{"compound": "As substituting for Si at the (112)[1-10] symmetric tilt grain boundary in C11b MoSi2", "system": "substituting for Si on the boundary plane, one solute atom per 0.82 nm²", "method": "r2SCAN meta-GGA", "remark": "not checked against measurements; the solute relaxes over 1 Å off that site", "segregation energy relative to a substitutional site in bulk MoSi2 (negative = favorable segregation) [eV]": -0.67}